When a B dopant on a Mg site neighboring a Na dopant on a Mg site (B_Mg–Na_Mg) in MgO (charge 0, atom: B with 3 O at 1.40 to 1.43 Å, 2 Mg at 2.43 to 2.44 Å and 1 Na at 2.44 Å, part of the defect) is calculated with HSE06 ΔSCF on r²SCAN geometries (remark: such values missed their lab check, which had only other elements), the B 1s binding energy minus that of boron substituting for magnesium in charge state +1 is -0.66 eV. When a Be dopant on a B site neighboring a C dopant on a N site (Be_B–C_N) in c-BN (charge 0, atom: B with 1 C at 1.55 Å and 3 N at 1.55 to 1.61 Å, 1.5 Å from the defect) is calculated with r²SCAN ΔSCF (remark: such values missed their lab check, which had only other elements), the B 1s binding energy shift with respect to the pristine bulk is -0.84 eV, the initial-state term of ΔEB(B 1s) (defective minus perfect crystal) is -0.64 eV and the ΔEB(B 1s) due to final-state effects (vs. the pristine host) is -0.20 eV.